Calculated properties

- P₈S₁₉ [R3]: r2SCAN+D4 calculated electronic band gap 1.90 eV
- NaI [F4̄3m]: HSE06 calculated electronic band gap 4.77 eV; vs experiment: NaI (Fm-3m): band gap = 5.9 eV (300 K, Tl-activated scintillator)
- KNbO2 [P63/mmc]: PBE volumetric mass density 5.27 g/cc, E_hull (compound itself excluded from the hull) 62 meV per atom, cohesive energy 5.60 eV/atom
- ScMnCo₂Si₂ [P2₁/m]: r2SCAN cell volume per atom 13.2 Å³ per atom
- KBe2(BO3)F2 [R32]: r2SCAN+rVV10 magnetic moment per atom 0.00 μB/atom
- CrMoF₆ [P2₁/c]: r2SCAN+U volumetric mass density 4.25 g/cc, E_hull (compound itself excluded from the hull) 15 meV per atom
- Co₃Si [P6₃/mmc]: r2SCAN elastic shear modulus 78 GPa, elastic modulus (E) 209 GPa
- PtCrO₄ [I4₁md]: r2SCAN formation energy -1.41 eV/atom